When a single W adatom on the Cu(100) surface whose outermost layer is one-quarter Ga is calculated with transition-state theory on PBEsol with r²SCAN+rVV10's prefactor (remark: not checked against measurements; the adatom is metastable, as it's lower once it enters or rearranges the surface; functionals disagree on its spin; the added element's arrangement is assumed), the adatom hop rate per path along the easy diffusion direction at 25 °C is 0.00053 s⁻¹, the adatom hop rate per path along the easy diffusion direction at 100 °C is 0.73 s⁻¹, the adatom hop rate per path along the easy diffusion direction at 250 °C is 2800 s⁻¹ and the adatom hop rate per path along the easy diffusion direction at 400 °C is 270000 s⁻¹.

We ran transition-state theory on r²SCAN+rVV10 on an individual tantalum atom adsorbed on the (0001) surface of ruthenium under an equibiaxial compressive strain of 3% (remark: not checked against measurements) and found that its adatom hop rate per path along the easy diffusion direction at 25 °C is 3600 s⁻¹, its adatom hop rate per path along the easy diffusion direction at 100 °C is 210000 s⁻¹, its adatom hop rate per path along the easy diffusion direction at 250 °C is 2.1e+07 s⁻¹ and its adatom hop rate per path along the easy diffusion direction at 400 °C is 2.8e+08 s⁻¹.

When a single Y adatom on monolayer MoTe2 is calculated with transition-state theory on HSE06//r²SCAN+rVV10 with r²SCAN+rVV10's prefactor (remark: the same calculation in r2SCAN+rVV10 missed its lab check on barriers), the adatom hop rate per path along the easy diffusion direction at 25 °C is 6.2e+08 s⁻¹, the adatom hop rate per path along the easy diffusion direction at 100 °C is 3.3e+09 s⁻¹, the adatom hop rate per path along the easy diffusion direction at 250 °C is 2.2e+10 s⁻¹ and the adatom hop rate per path along the easy diffusion direction at 400 °C is 6.4e+10 s⁻¹.

When a lone Cu ad-atom on Re(0001) is calculated with transition-state theory on r²SCAN+rVV10 (remark: this method missed its lab check on barriers), the adatom hop rate per path along the easy diffusion direction at 25 °C is 1.3e+09 s⁻¹, the adatom hop rate per path along the easy diffusion direction at 100 °C is 5.7e+09 s⁻¹, the adatom hop rate per path along the easy diffusion direction at 250 °C is 3.2e+10 s⁻¹ and the adatom hop rate per path along the easy diffusion direction at 400 °C is 8.4e+10 s⁻¹.

We ran transition-state theory on r²SCAN+rVV10 on a single Ni atom adsorbed on the W(110) surface at a biaxial tensile strain of 1.5% (remark: not checked against measurements) and found that its adatom hop rate per path along the easy diffusion direction at 25 °C is 5300 s⁻¹, its adatom hop rate per path along the easy diffusion direction at 100 °C is 240000 s⁻¹, its adatom hop rate per path along the easy diffusion direction at 250 °C is 1.8e+07 s⁻¹ and its adatom hop rate per path along the easy diffusion direction at 400 °C is 2e+08 s⁻¹.

We ran transition-state theory on rev-vdW-DF2 with r²SCAN+rVV10's prefactor on a single Zr adatom on bare CoSi2(111), ending in a Si-Co-Si trilayer (remark: the same calculation in r2SCAN+rVV10 missed its lab check on barriers) and found that its adatom hop rate per path along the easy diffusion direction at 25 °C is 4.8e-13 s⁻¹, its adatom hop rate per path along the easy diffusion direction at 100 °C is 5.1e-08 s⁻¹, its adatom hop rate per path along the easy diffusion direction at 250 °C is 0.028 s⁻¹ and its adatom hop rate per path along the easy diffusion direction at 400 °C is 42 s⁻¹.

We ran transition-state theory on r²SCAN+rVV10 on a single Mo adatom on the Al(111) surface whose outermost layer is one-quarter Ge (remark: not checked against measurements; the adatom is metastable, as it's lower once it enters or rearranges the surface; functionals disagree on its spin; the added element's arrangement is assumed; the prefactor is assumed, and may be tenfold off) and found that its adatom hop rate per path along the easy diffusion direction at 25 °C is 2.2e+07 s⁻¹, its adatom hop rate per path along the easy diffusion direction at 100 °C is 3.4e+08 s⁻¹, its adatom hop rate per path along the easy diffusion direction at 250 °C is 8.4e+09 s⁻¹ and its adatom hop rate per path along the easy diffusion direction at 400 °C is 5.4e+10 s⁻¹.

We ran transition-state theory on HSE06//r²SCAN+rVV10 with r²SCAN+rVV10's prefactor on a single adatom of Mn on a one-layer-thick WS₂ sheet (remark: the same calculation in r2SCAN+rVV10 missed its lab check on barriers; functionals disagree on its spin; only a scale, as the barrier is under 3 kT) and found that its adatom hop rate per path along the easy diffusion direction at 25 °C is 2.6e+12 s⁻¹, its adatom hop rate per path along the easy diffusion direction at 100 °C is 2.7e+12 s⁻¹, its adatom hop rate per path along the easy diffusion direction at 250 °C is 2.8e+12 s⁻¹ and its adatom hop rate per path along the easy diffusion direction at 400 °C is 2.9e+12 s⁻¹.

When a single Pb atom adsorbed on monolayer 1T-PtS₂ is calculated with transition-state theory on r²SCAN+rVV10 (remark: this method missed its lab check on barriers; may depend on the cell and k-mesh), the adatom hop rate per path along the easy diffusion direction at 25 °C is 4.7e+10 s⁻¹.

We ran transition-state theory on PBEsol with r²SCAN+rVV10's prefactor on a single In atom adsorbed on Si(111) with a monolayer of H (one atop each top-layer Si atom) (remark: the same calculation in r2SCAN+rVV10 missed its lab check on barriers) and found that its adatom hop rate per path along the easy diffusion direction at 25 °C is 8.9e+09 s⁻¹ and its adatom hop rate per path along the easy diffusion direction at 100 °C is 2.2e+10 s⁻¹.

We ran transition-state theory on RPBE with PBEsol's prefactor on a lone Na ad-atom on Rh(110) (remark: the same calculation in r2SCAN+rVV10 missed its lab check on barriers) and found that its adatom hop rate per path along the easy diffusion direction at 25 °C is 3.7e+10 s⁻¹ and its adatom hop rate per path along the easy diffusion direction at 100 °C is 8.1e+10 s⁻¹.

We ran transition-state theory on HSE06//r²SCAN+rVV10 with r²SCAN+rVV10's prefactor on a single adatom of Ga on a one-layer-thick WSe₂ sheet (remark: the same calculation in r2SCAN+rVV10 missed its lab check on barriers) and found that its adatom hop rate per path along the easy diffusion direction at 25 °C is 4.6e+10 s⁻¹.

We ran transition-state theory on HSE06//r²SCAN+rVV10 on one Mn atom adsorbed on a monolayer of h-BN (remark: the same calculation in r2SCAN+rVV10 missed its lab check on barriers; the prefactor is assumed, and may be tenfold off; only a scale, as the barrier is under 3 kT) and found that its adatom hop rate per path along the easy diffusion direction at 25 °C is 3.7e+12 s⁻¹, its adatom hop rate per path along the easy diffusion direction at 100 °C is 5.2e+12 s⁻¹, its adatom hop rate per path along the easy diffusion direction at 250 °C is 8.2e+12 s⁻¹ and its adatom hop rate per path along the easy diffusion direction at 400 °C is 1.1e+13 s⁻¹.

We ran transition-state theory on RPBE with PBEsol's prefactor on a lone Ni ad-atom on V(110) (remark: the same calculation in r2SCAN+rVV10 missed its lab check on barriers; the slab's magnetism may be an artefact) and found that its adatom hop rate per path along the easy diffusion direction at 25 °C is 9.6e+06 s⁻¹, its adatom hop rate per path along the easy diffusion direction at 100 °C is 1.1e+08 s⁻¹, its adatom hop rate per path along the easy diffusion direction at 250 °C is 1.9e+09 s⁻¹ and its adatom hop rate per path along the easy diffusion direction at 400 °C is 9.1e+09 s⁻¹.

When an individual copper atom adsorbed on the (111) surface of platinum under an equibiaxial compressive strain of 3% is calculated with transition-state theory on r²SCAN+rVV10 (remark: not checked against measurements; the program warned about an electronic state; only a scale, as the barrier is under 3 kT), the adatom hop rate per path along the easy diffusion direction at 400 °C is 1.6e+11 s⁻¹.

We ran transition-state theory on RPBE with PBEsol's prefactor on a single F adatom on Pd(100) (remark: the same calculation in r2SCAN+rVV10 missed its lab check on barriers; the slab's magnetism may be an artefact) and found that its adatom hop rate per path along the easy diffusion direction at 25 °C is 8.6e+10 s⁻¹ and its adatom hop rate per path along the easy diffusion direction at 100 °C is 2e+11 s⁻¹.

We ran transition-state theory on rev-vdW-DF2 with r²SCAN+rVV10's prefactor on one adsorbed V atom on the bare (10-10) surface of GaN (remark: the same calculation in r2SCAN+rVV10 missed its lab check on barriers; the adatom is metastable, as it's lower once it enters or rearranges the surface; assumes that the spin changes freely along the path; functionals disagree on its spin) and found that its adatom hop rate per path along the easy diffusion direction at 25 °C is 0.20 s⁻¹, its adatom hop rate per path along the easy diffusion direction at 100 °C is 110 s⁻¹, its adatom hop rate per path along the easy diffusion direction at 250 °C is 150000 s⁻¹ and its adatom hop rate per path along the easy diffusion direction at 400 °C is 7.9e+06 s⁻¹.

When a single Mn atom adsorbed on the Ag(111) surface at a biaxial tensile strain of 3% is calculated with transition-state theory on RPBE with r²SCAN+rVV10's prefactor (remark: not checked against measurements; only a scale, as the barrier is under 3 kT), the adatom hop rate per path along the easy diffusion direction at 25 °C is 4.1e+11 s⁻¹, the adatom hop rate per path along the easy diffusion direction at 100 °C is 5.4e+11 s⁻¹, the adatom hop rate per path along the easy diffusion direction at 250 °C is 7.5e+11 s⁻¹ and the adatom hop rate per path along the easy diffusion direction at 400 °C is 9e+11 s⁻¹.

We ran transition-state theory on RPBE with r²SCAN+rVV10's prefactor on a single Mn adatom on Ta(100) (remark: the same calculation in r2SCAN+rVV10 missed its lab check on barriers; functionals disagree on its spin) and found that its adatom hop rate per path along the easy diffusion direction at 25 °C is 2.2e-06 s⁻¹, its adatom hop rate per path along the easy diffusion direction at 100 °C is 0.0098 s⁻¹, its adatom hop rate per path along the easy diffusion direction at 250 °C is 140 s⁻¹ and its adatom hop rate per path along the easy diffusion direction at 400 °C is 28000 s⁻¹.

When an isolated antimony adatom on TiN(111) with NH groups filling all nitrogen sites of the next growth layer is calculated with transition-state theory on r²SCAN+rVV10 (remark: this method missed its lab check on barriers; it has partly or wholly broken a bond of the surface; an idealized termination; the prefactor is assumed, and may be tenfold off), the adatom hop rate per path along the easy diffusion direction at 25 °C is 0.044 s⁻¹, the adatom hop rate per path along the easy diffusion direction at 100 °C is 39 s⁻¹, the adatom hop rate per path along the easy diffusion direction at 250 °C is 94000 s⁻¹ and the adatom hop rate per path along the easy diffusion direction at 400 °C is 7.6e+06 s⁻¹.

When a single Pt adatom on Co(0001) under 1.5% of biaxial tension is calculated with transition-state theory on r²SCAN+rVV10 with RPBE's prefactor (remark: not checked against measurements; only a scale, as the barrier is under 3 kT), the adatom hop rate per path along the easy diffusion direction at 100 °C is 8.4e+10 s⁻¹, the adatom hop rate per path along the easy diffusion direction at 250 °C is 2e+11 s⁻¹ and the adatom hop rate per path along the easy diffusion direction at 400 °C is 3.1e+11 s⁻¹.

We ran transition-state theory on r²SCAN+rVV10 on a lone Nb ad-atom on Os(0001) (remark: this method missed its lab check on barriers) and found that its adatom hop rate per path along the easy diffusion direction at 25 °C is 2600 s⁻¹, its adatom hop rate per path along the easy diffusion direction at 100 °C is 170000 s⁻¹, its adatom hop rate per path along the easy diffusion direction at 250 °C is 2e+07 s⁻¹ and its adatom hop rate per path along the easy diffusion direction at 400 °C is 2.8e+08 s⁻¹.

We ran transition-state theory on RPBE with r²SCAN+rVV10's prefactor on a single W adatom on the Mo(110) surface whose outermost layer is one-quarter Ti (remark: not checked against measurements; the added element's arrangement is assumed) and found that its adatom hop rate per path along the easy diffusion direction at 25 °C is 1.6e-10 s⁻¹, its adatom hop rate per path along the easy diffusion direction at 100 °C is 4.3e-06 s⁻¹, its adatom hop rate per path along the easy diffusion direction at 250 °C is 0.50 s⁻¹ and its adatom hop rate per path along the easy diffusion direction at 400 °C is 320 s⁻¹.

We ran transition-state theory on r²SCAN+rVV10 with rev-vdW-DF2's prefactor on a single In adatom on bare cubic TaN(100), distorted (remark: this method missed its lab check on barriers; the slab's magnetism may be an artefact; a soft, vacancy-free slab, unlike the real crystal) and found that its adatom hop rate per path along the easy diffusion direction at 25 °C is 1.8e+06 s⁻¹, its adatom hop rate per path along the easy diffusion direction at 100 °C is 2.6e+07 s⁻¹, its adatom hop rate per path along the easy diffusion direction at 250 °C is 5.7e+08 s⁻¹ and its adatom hop rate per path along the easy diffusion direction at 400 °C is 3.1e+09 s⁻¹.

When a lone F ad-atom on Zr(0001) is calculated with transition-state theory on PBEsol (remark: the same calculation in r2SCAN+rVV10 missed its lab check on barriers), the adatom hop rate per path along the easy diffusion direction at 25 °C is 4e+07 s⁻¹, the adatom hop rate per path along the easy diffusion direction at 100 °C is 4.2e+08 s⁻¹, the adatom hop rate per path along the easy diffusion direction at 250 °C is 6.1e+09 s⁻¹ and the adatom hop rate per path along the easy diffusion direction at 400 °C is 2.7e+10 s⁻¹.

We ran transition-state theory on r²SCAN+rVV10 with RPBE's prefactor on a lone Hf ad-atom on Ni(100) (remark: this method missed its lab check on barriers) and found that its adatom hop rate per path along the easy diffusion direction at 25 °C is 35 s⁻¹, its adatom hop rate per path along the easy diffusion direction at 100 °C is 5000 s⁻¹, its adatom hop rate per path along the easy diffusion direction at 250 °C is 1.4e+06 s⁻¹ and its adatom hop rate per path along the easy diffusion direction at 400 °C is 3.2e+07 s⁻¹.

We ran transition-state theory on HSE06//r²SCAN+rVV10 with r²SCAN+rVV10's prefactor on a single Fe atom adsorbed on monolayer 1T-SnS₂ (remark: the same calculation in r2SCAN+rVV10 missed its lab check on barriers; the program warned about an electronic state; may depend on the cell and k-mesh; assumes that the spin changes freely along the path) and found that its adatom hop rate per path along the easy diffusion direction at 25 °C is 75000 s⁻¹, its adatom hop rate per path along the easy diffusion direction at 100 °C is 2.9e+06 s⁻¹, its adatom hop rate per path along the easy diffusion direction at 250 °C is 1.9e+08 s⁻¹ and its adatom hop rate per path along the easy diffusion direction at 400 °C is 2e+09 s⁻¹.

When a single W atom adsorbed on the Ti(0001) surface at a biaxial tensile strain of 1.5% is calculated with transition-state theory on r²SCAN+rVV10 (remark: not checked against measurements; functionals disagree on its spin; the prefactor is assumed, and may be tenfold off), the adatom hop rate per path along the easy diffusion direction at 25 °C is 5.8e+10 s⁻¹ and the adatom hop rate per path along the easy diffusion direction at 100 °C is 1.9e+11 s⁻¹.

When one adsorbed Cl atom on the bare (110) surface of RuAl is calculated with transition-state theory on rev-vdW-DF2 (remark: the same calculation in r2SCAN+rVV10 missed its lab check on barriers), the adatom hop rate per path along the easy diffusion direction at 25 °C is 6.3e+08 s⁻¹, the adatom hop rate per path along the easy diffusion direction at 100 °C is 3.4e+09 s⁻¹, the adatom hop rate per path along the easy diffusion direction at 250 °C is 2.3e+10 s⁻¹ and the adatom hop rate per path along the easy diffusion direction at 400 °C is 6.8e+10 s⁻¹.

When a single Ta atom adsorbed on monolayer 1T-HfS₂ is calculated with transition-state theory on HSE06//r²SCAN+rVV10 with r²SCAN+rVV10's prefactor (remark: the same calculation in r2SCAN+rVV10 missed its lab check on barriers), the adatom hop rate per path along the easy diffusion direction at 25 °C is 1.4e-06 s⁻¹, the adatom hop rate per path along the easy diffusion direction at 100 °C is 0.0072 s⁻¹, the adatom hop rate per path along the easy diffusion direction at 250 °C is 120 s⁻¹ and the adatom hop rate per path along the easy diffusion direction at 400 °C is 27000 s⁻¹.

When one adsorbed Au atom on the bare (100) surface of MgO is calculated with transition-state theory on r²SCAN+rVV10 (remark: this method missed its lab check on barriers), the adatom hop rate per path along the easy diffusion direction at 25 °C is 240000 s⁻¹, the adatom hop rate per path along the easy diffusion direction at 100 °C is 4.6e+06 s⁻¹, the adatom hop rate per path along the easy diffusion direction at 250 °C is 1.3e+08 s⁻¹ and the adatom hop rate per path along the easy diffusion direction at 400 °C is 8.7e+08 s⁻¹.

We ran transition-state theory on HSE06//r²SCAN+rVV10 with r²SCAN+rVV10's prefactor on a single adatom of Na on a one-layer-thick MoS₂ sheet (remark: the same calculation in r2SCAN+rVV10 missed its lab check on barriers; the program warned about an electronic state; only a scale, as the barrier is under 3 kT) and found that its adatom hop rate per path along the easy diffusion direction at 250 °C is 2.1e+11 s⁻¹ and its adatom hop rate per path along the easy diffusion direction at 400 °C is 3.6e+11 s⁻¹.